When an O atom (bonded to 2 In and 1 Ga; 3.10 Å from the defect) at interstitial H (charge +1; as a hydroxyl; nearest metals Ga at 2.5 Å, In at 2.7 Å, Ga at 2.9 Å, Ga at 3.2 Å and In at 3.2 Å) in non-crystalline In-Ga oxide of metal composition In:Ga = 3:1 is calculated with DFT (r2SCAN) (remark: such values missed their lab check; a learned potential made the glass), the C_Q(¹⁷O) is 5.28 MHz and the asymmetry parameter of the nuclear quadrupole interaction is 0.09.
When surface decomposition of Ni(CH2CHCH2)2* to Ni(CH2CHCH2)(CH2CHCH)* + H* on the Si termination of NiSi2(111) is calculated with harmonic transition-state theory on optB88-vdW//rev-vdW-DF2 (remark: the same calculation in rev-vdW-DF2 missed its lab check on barriers), the log₁₀ of the forward rate constant k_f (s⁻¹) at 200 °C is 0.1, the log₁₀ of the forward rate constant k_f (s⁻¹) at 300 °C is 2.3, the log₁₀ of the forward rate constant k_f (s⁻¹) at 400 °C is 3.9, the log10(k_rev/s⁻¹) at 300 °C, per site at unit coverages is 3.3 and the log10 of the reaction probability per incident gas molecule at 300 °C is 0.0.
When one N atom replacing one O atom in amorphous In-Ga oxide (In:Ga atomic ratio 1:5) (O site, originally CN = 3 with r(O–Ga) = 1.80, 1.85, 1.95 Å, E_C − E_F = 0, w.r.t. ½N2 and ½O2) is calculated with DD-PBE0 (remark: a learned potential made the glass; not checked against measurements, and a related check on crystals missed; a single hole may be bound too weakly; one site in one model), the formation energy in charge state 0 is 4.82 eV.
When the reaction CHNH2* → CHNH* + H* on Al-terminated RuAl(100) is calculated with rev-vdW-DF2 (remark: this method missed its lab check), the activation energy from the adsorbed reactant is 0.83 eV.
We ran DFT (PBEsol) on Gd/Nb co-substituted ZrO2 (monoclinic, P21/c) with cation fractions of 6.25% and 6.25%, respectively (zero stress, one Zr28Gd2Nb2O64 special quasirandom structure (SQS)) (remark: not checked against measurements) and found that its ΔE vs. Pca2_1 is -43.5 meV per formula unit.
When polar orthorhombic (Pca21) HfO2 with La on 6.25% of the cation sites and Ta on 6.25% of the cation sites (stress-free, one quasi-random Hf28La2Ta2O64 cell) is calculated with r²SCAN+rVV10, the effective coordination number around O is 3.3 and the mean bond length around O is 2.131 angstrom.
We ran HSE06 ΔSCF on r²SCAN geometries on an In atom (neighbours O at 2.01, 2.04, 2.11, 2.37 and 2.40 Å; nearest metal In at 3.06 Å; 2.48 Å from the defect) at an O vacancy (charge +2; the missing O was bonded to 3 In; nearest metals In at 2.3 Å, In at 2.5 Å, In at 3.0 Å, In at 3.2 Å and In at 3.5 Å) in a-InGaZnO (In:Ga:Zn = 10:1:1) (remark: not checked against measurements; a learned potential made the glass; without the cell's charged background, about 0.2 eV higher per unit of positive charge) and found that its In 3d core-level shift (CLS) from the mean In binding energy in the pristine film is 0.65 eV.
We ran r²SCAN + defect scattering theory on Ir on Al's site in Al3Sc (Pm-3m) (remark: not checked against measurements) and found that its dρ_0/dc (c → 0) is 22.6 μΩ cm per at.%.
When the cubic Mo (750) surface (#229) (non-reconstructed, misoriented from the (110) plane) is calculated with LDA on rescaled PBEsol geometries (remark: not checked against measurements), the surface energy σ is 3.45 J m⁻². Experimentally, Mo (Im-3m) has a mean surface energy of 1.96 J/m² (solid-vapor, at the melting point).
We ran DFT (r2SCAN) on an O atom (bonded to 1 In, 1 Ga and 2 Zn; 2.73 Å from the defect) at an O vacancy holding one H (charge -1; as H on metal; the missing O was bonded to 1 In, 2 Ga and 1 Zn; nearest metals Ga at 1.8 Å, In at 2.0 Å, In at 2.2 Å, Zn at 2.5 Å and In at 3.2 Å) in a-InGaZnO (In:Ga:Zn = 1:2:1) (remark: not checked against measurements; a learned potential made the glass; the structure isn't a minimum in HSE06; metals trap two of the electrons, and in HSE06 such forms are almost never as stable as charge +1; without the cell's charged background, about 0.2 eV higher per unit of positive charge; with the core hole its sign may differ) and found that its initial-state O 1s core-level shift (CLS) from the mean O binding energy in the defect-free film is -0.23 eV and its initial-state ΔBE(O 1s) vs. the same atom without the defect is -0.33 eV.
When wurtzite Al0.75Sc0.25N with 8.33% Y on the cation sublattice (zero stress, one Al32Sc12Y4N48 special quasirandom structure (SQS)) is calculated with r²SCAN+rVV10, the effective coordination number around N is 3.7 and the mean bond length around N is 1.951 angstrom.
When the gas-phase ion-pair formation e⁻ + AlH(NH2) → AlH⁺ + NH2⁻ + e⁻ is calculated with ωB97M-V//ωB97X-D3(BJ) (remark: not checked against measurements), the thermodynamic threshold (T = 0 K) is 10.45 eV.
When an O atom (bonded to 1 Ga and 3 Zn; 1.96 Å from the defect) at an O vacancy holding one H (charge -1; as H on metal; the missing O was bonded to 1 In, 1 Ga and 2 Zn; nearest metals Ga at 1.5 Å, Zn at 1.9 Å, Zn at 2.6 Å, In at 2.7 Å and Ga at 3.6 Å) in a-InGaZnO (In:Ga:Zn = 1:3:2) is calculated with DFT (r2SCAN) (remark: such values missed their lab check; a learned potential made the glass; it may ionize in a larger cell; metals trap two of the electrons, and in HSE06 such forms are almost never as stable as charge +1), the C_Q(¹⁷O) is 3.23 MHz and the asymmetry parameter of the nuclear quadrupole interaction is 0.35.
When aqueous-phase silicon–nitrogen bond hydrolysis assisted by H3PO4 in silicon nitride modeled as the Si(NH2)(OH)2-NHSiH3 cluster (explicit solvation by 3 further H2O, 1 mol dm⁻³ etchant, by an associative mechanism) is calculated with ωB97M-V/SMD//B3LYP-D4 (remark: this method missed its lab check; probably overstates the barrier, as another protonated group would leave first; ωB97M-V's Si-N barriers are far below those from measured etch rates), the activation free energy at 25 °C (largest rise from the reactants or any earlier minimum, on or off the pathway) is 45.1 kJ/mol and the common logarithm of the transition-state theory (TST) rate per bond per second in 1 molar etchant at 25 °C is 4.9.
When the gas-phase dissociative electron attachment e⁻ + As(tBu)Cl2 → As(tBu)Cl + Cl⁻ is calculated with CCSD(T)//ωB97X-D3(BJ) (remark: not checked against measurements), the thermodynamic threshold (T = 0 K) is -0.19 eV.
When the recoil ejection of SiCl3 from the surface of Si(100)-(2×1), with one H on each dimer atom, then modified (added HCl: 5.1 per nm²) (kick along the outward normal to the group SiCl3 as a whole, which has 1 Si-Si bond to the surface and whose Si lies 1.07 Å below the highest atom, 1.18 nm² cell at 0 K) is calculated with DFT (r2SCAN) (remark: this method missed its lab check on differences between elements' cohesive energies), the neutral SiCl3 removal energy at frozen geometry is 2.93 eV.
When a Ti_C center in diamond (C) (charge 0, atom: C with 4 C at 1.53 to 1.58 Å and 1 Ti at 2.54 Å, 2.5 Å from the defect) is calculated with r²SCAN ΔSCF (remark: such values missed their lab check), the ΔE_B(C 1s) relative to the perfect crystal is 0.49 eV, the initial-state contribution to the C 1s core-level shift relative to the perfect crystal is 0.62 eV and the final-state contribution to the C 1s core-level shift relative to the perfect crystal is -0.13 eV.
When a N_Al center in w-AlN (total magnetic moment 0 μB for q = 0 and 1 μB for q = -1, metastable configuration at q = -1) is calculated with DFT (r2SCAN) (remark: a lower electronic state was found; such energies were too low in their lab check), the vertical emission energy for radiative capture of an electron by the defect in charge state 0 is 0.40 eV, the vertical photoionization energy for electron emission from charge state -1 is 3.57 eV, the vertical emission energy for radiative hole capture at charge state -1 is 1.33 eV and the vertical photoionization energy for hole emission from charge state 0 is 4.51 eV.
When Al–H bond cleavage in AlH(N(CH3)3)* to form Al(N(CH3)3)* and H* on Ru(0001) is calculated with rev-vdW-DF2 (remark: this method missed its lab check), the activation energy from the adsorbed reactant is 0.08 eV.
We ran DFT (r2SCAN) on one added water molecule (whole or as two hydroxyls) in amorphous In-Ga oxide (In:Ga = 2:1) (at a site beside a void where it rests at charge 0 as a whole molecule, with O bonded to In at 2.39 Å, Fermi level at the conduction band minimum, against water vapour) (remark: a learned potential made the glass; not checked against measurements, and a related check on crystals missed; without dispersion; one site in one model) and found that its formation energy in charge state 0 is -0.69 eV.
We ran scalar-relativistic ωB97M-V on a free pair of neutral chromium and tantalum atoms (lowest state identified, spin-unrestricted SCF) (remark: unlike r2SCAN's) and found that its N↑ − N↓ at 0.4 Å separation is 1.
When the gas-phase dissociative electron attachment e⁻ + TiH2 → TiH⁻ + H is calculated with B2GP-PLYP-D3(BJ)//ωB97X-D3(BJ) (remark: not checked against measurements), the thermodynamic threshold (T = 0 K) is 2.02 eV.
When a free pair of neutral nickel and lead atoms (ΔE = E_pair − ΣE_atom, lowest electronic state identified) is calculated with scalar-relativistic MP2 (remark: not checked against measurements), the E_int at R = 0.8 Å is 492.0 eV and the E_int at R = 0.9 Å is 304.0 eV.
We ran harmonic transition-state theory on optB88-vdW//rev-vdW-DF2 on the formation of N(CH3)2* and SiF* from SiFN(CH3)2* on (10-11)-oriented hexagonal MoSi2 with a terminating Si layer (remark: the same calculation in rev-vdW-DF2 missed its lab check on barriers; no saddle was found on the path) and found that its log₁₀ of the forward rate constant k_f (s⁻¹) at 200 °C is 8.5, its log₁₀ of the forward rate constant k_f (s⁻¹) at 300 °C is 9.5, its log₁₀ of the forward rate constant k_f (s⁻¹) at 400 °C is 10.3 and its log10(k_rev/s⁻¹) at 300 °C, per site at unit coverages is 9.6.
We ran optB88-vdW//rev-vdW-DF2 on the reaction Al(dmap)I2* → AlI2* + dmap* on Al/Ni-terminated NiAl(110) (dmap: 1-dimethylamino-2-propoxide) (remark: this method puts whole depositions too far uphill; a bond is so stretched that an adsorbate may be little more than its pieces) and found that its energy change of the surface reaction, each species adsorbed on its own is 0.45 eV.
We ran LAK on r²SCAN geometries on an O atom (neighbours Ga at 1.85 Å (which has 4 O), Ga at 1.97 Å (5 O), In at 2.13 Å (6 O); 2.36 Å from the defect) at an O vacancy holding one H (charge +1; as H on metal; the missing O was bonded to 2 Ga and 1 Zn; nearest metals Ga at 1.9 Å, Zn at 1.9 Å, Ga at 2.4 Å, Ga at 2.4 Å and Ga at 3.4 Å) in a-InGaZnO (In:Ga:Zn = 2:1:1) (remark: such values missed their lab check; a learned potential made the glass) and found that its C_Q(¹⁷O) is 4.68 MHz and its asymmetry parameter of the nuclear quadrupole interaction is 0.65.
We ran rev-vdW-DF2 on r²SCAN+rVV10 geometries on one Cd atom on free-standing pristine monolayer 1H-WS2 (remark: not checked against measurements) and found that its penetration barrier through the sheet from the landing site is 8.95 eV.
When an O atom (bonded to 3 In; 3.26 Å from the defect) at an O vacancy holding one H (charge +1; as H on metal; the missing O was bonded to 3 In and 1 Zn; nearest metals In at 2.0 Å, In at 2.2 Å, Zn at 2.3 Å, In at 2.4 Å and Zn at 3.2 Å) in a-InGaZnO (In:Ga:Zn = 4:1:1) is calculated with LAK on r²SCAN geometries (remark: such values missed their lab check; a learned potential made the glass), the C_Q(¹⁷O) is 5.75 MHz.
We ran rev-vdW-DF2 on subsurface interstitial Cl under the Ni/Si-terminated NiSi(010) surface (axes b < a < c, 1.7 Cl atoms/nm², most stable site 2.15 to 4.3 Å deep) (remark: a host atom moved far off its site; metastable, as a structure with a displaced host atom lies over 1 eV lower) and found that its smallest of the three chlorine vibration frequencies in the rigid-lattice approximation is 162 1/cm, its Cl vib. freq. (fixed host, 2nd highest of 3 modes) is 313 1/cm and its ν_max(Cl) (highest of 3 modes, fixed host) is 359 1/cm.
When interstitial Co in monoclinic HfO2 (P21/c) (net spin 2 μB at charge +3 and 1 μB at charge +2) is calculated with DD-r²SCAN, the transition level ε(+2/+3) measured from the VBM is 1.51 eV and the transition level ε(+2/+3) measured down from the CBM is 5.07 eV.
We ran r²SCAN+rVV10 on lone Na adatom on a suspended 1H-MoS2 sheet, one layer thick, where the three S columns around one ring are vacant (remark: not checked against measurements) and found that its penetration barrier through the sheet from the landing site is 4.18 eV.
When a C atom (bonded to 3 H and Al, and to Cu of the surface) of intact adsorbed AlMe3 on bare Cu(111) slab (coverage = 1.14/nm2) is calculated with r²SCAN ΔSCF on r²SCAN+rVV10 geometries (remark: not checked against measurements), the C 1s core-level shift with respect to C bound to 3 H and Al in gaseous TMA, after addition of the adsorbate-free surface work function is -1.17 eV, the initial-state part of the C 1s shift (relative to C bonded to 3 H and Al in gaseous AlMe3, after adding the adsorbate-free surface's work function) is 1.77 eV and the final-state (screening) part of the C 1s shift (relative to C bonded to 3 H and Al in gaseous AlMe3, after adding the adsorbate-free surface's work function) is -2.94 eV.